At the r2SCAN+rVV10 level, a T-phase (P42/nmc) HfO2 (001) film with 6 layers of metal ions and vacuum on both sides (indexed on a 3.6 × 3.6 × 5.2 Å cell, at +3% biaxial strain, bare, held to its symmetry) (remark: the same calculation in HSE06 missed its lab check; keeps its phase only while its symmetry is held; the k-mesh can miss a band edge) shows an ionisation potential from the bulk valence band maximum averaged over the two faces of 7.92 eV.